Computed values

Task: estimate the HISS result for an O vacancy near the interface of amorphous HfO2 on amorphous Al2O3 (0.1 Å into the amorphous Al2O3 from interface 1) (remark: one site in one model; the glass itself may hold the carrier; the defect moves or rebonds away from this site; a lower structure may be missing; the same calculation in HSE06 missed its lab check).
Answer: transition level above valence band of amorphous HfO2 (+2/-1) 5.55 eV